Computed values

Rh2BaB2H in I4/mmm, tetragonal; DFT-r2SCAN; volume per atom 13.9 Å³/atom
K2Ge2O3 in I2_13, cubic; DFT-r2SCAN; volume per atom 18.4 Å³/atom